Q: What does PBEsol give for nickel monoselenide (P4_2/mmc) (+3% uniaxial strain along [001]) (remark: doubtful: the average over energy may be far from the value at the Fermi level itself, and can even change the other way)?
A: The N(E) within ~0.2 eV of E_F is 0.611 states/eV per atom.

Task: estimate the PBEsol result for alpha-tungsten monocarbide (at 8 GPa).
Answer: N(E) within ~0.2 eV of E_F 0.144 states/eV per atom, unscreened plasma energy averaged over polarisation directions 3.432 eV, unscreened plasma energy in the basal plane 3.447 eV, c-axis unscreened plasma energy 3.402 eV, product of resistivity and electron mean free path, averaged over directions 23.92 10⁻¹⁶ Ω m² and resistivity–mean free path product in the basal plane 22.94 10⁻¹⁶ Ω m²

Q: What does revPBE give for a freestanding sheet of vanadium(IV) sulfide (remark: doubtful)?
A: The N(E) within ~0.2 eV of E_F is 0.463 states/eV per atom and the maximum local spin moment is 0.672 μ_B.

Q: What does r2SCAN give for PbTi3 (P6_3/mmc) (+3.6% biaxial strain in the (0001) plane)?
A: The N(E) within ~0.2 eV of E_F is 1.212 states/eV per atom, the E(ε) − E(0) is 27.14 meV/atom and the direction-averaged in-plane stress σ_ip (positive for tension) is 6.221 GPa.

Task: estimate the PW91 result for NbRu6Ta (P4/mmm) (+0.75% uniaxial strain along [100]).
Answer: N(E) within ~0.2 eV of E_F 1.166 states/eV per atom

Q: What does PW91 give for As2LaRu2 (I4/mmm)?
A: The N(E) within ~0.2 eV of E_F is 0.503 states/eV per atom.

Q: What does r2SCAN give for CoFe2Ni (I4/mmm)?
A: The N(E) within ~0.2 eV of E_F is 0.924 states/eV per atom, the average electron speed at the Fermi level is 3.219 10⁵ m/s, the spin polarization near the Fermi level is -71.94 % and the maximum local spin moment is 2.832 μ_B.

Task: estimate the PBE+rVV10L result for LiAg7 (Fm-3m) (+3% shear strain between [001] and [110]) (remark: doubtful: the k-mesh, or the interpolation on it, may be too coarse).
Answer: N(E) within ~0.2 eV of E_F 0.292 states/eV per atom

Task: estimate the rSCAN result for B2 LaMg (Pm-3m).
Answer: N(E) within ~0.2 eV of E_F 1.023 states/eV per atom and average electron speed at the Fermi level 3.464 10⁵ m/s

Task: estimate the r²SCAN+rVV10 result for NiAs-type cobalt monoarsenide.
Answer: N(E) within ~0.2 eV of E_F 0.591 states/eV per atom and average electron speed at the Fermi level 5.109 10⁵ m/s

Task: estimate the PBE result for Pd2Sb2Sr (I4/mmm) (on the lattice of SrPd2Ge2).
Answer: N(E) within ~0.2 eV of E_F 0.328 states/eV per atom

Task: estimate the PW91 result for Sc2PBr2Cl (Pmmm).
Answer: N(E) within ~0.2 eV of E_F 0.338 states/eV per atom

Task: estimate the LDA result for In2O2Te (I4/mmm).
Answer: N(E) within ~0.2 eV of E_F 0.220 states/eV per atom

Q: What does PBEsol give for ReS4W (P-6m2)?
A: The N(E) within ~0.2 eV of E_F is 0.570 states/eV per atom.

Q: What does PBE give for a sheet of Ta2Se3S?
A: The N(E) within ~0.2 eV of E_F is 0.712 states/eV per atom.

Task: estimate the PBEsol result for TaNb4As5 (C2/m).
Answer: N(E) within ~0.2 eV of E_F 0.585 states/eV per atom